DFT results

Compound; System; Functional; Result
the first transition state in the aqueous cleavage of the Si-C bond of Si(OH)3-CH2Si(OH)3 (a cluster model of SiC or SiCO) by F⁻; "3 further explicit waters, etchant at 1 mol/L, associative path; at this point: Si-F forms"; B3LYP-D4/C-PCM; "Si–C(leaving group) distance 1.869 angstrom; absolute value of the imaginary frequency 129 cm^-1; forming Si–F bond distance 2.124 angstrom; entering group–reaction centre–leaving group angle 85 deg"
the transition state of the gas-phase reaction HfCp2Cl2 + cyclo[OSiH2OSiH2] → Hf(OSiH2OSiH2(cyclo[CHCHCHCHCH]))CpCl2; "singlet path; second reactant: a molecular model of a siloxane ring of two Si; surface modeled: silica"; ωB97X-D3(BJ); "forming Si–C bond length 2.14 angstrom; MBO(Si···C) for the bond being formed 0.59"
second transition state in the aqueous cleavage of the Si-C bond of SiF3-C6H5 (a cluster model of a low-k film, as made or after a plasma) by acid hydrolysis with H3O⁺; "3 further explicit waters, etchant at 1 mol/L, associative path; at this point: Si-C breaks and 2 H transfers"; B3LYP-D4/C-PCM; "Si–C(leaving group) distance 1.948 angstrom; absolute value of the imaginary frequency 755 cm^-1"
first transition state in the aqueous cleavage of the Si-C bond of Si(OH)3-CH3 (a cluster model of a low-k organosilicate) by F⁻; "2 further explicit waters, etchant at 1 mol/L, associative path; at this point: Si-F forms"; B3LYP-D4/C-PCM; "Si–C(leaving group) distance 1.861 angstrom; absolute value of the imaginary frequency 153 cm^-1; forming Si–F bond distance 2.193 angstrom; entering group–reaction centre–leaving group angle 84 deg"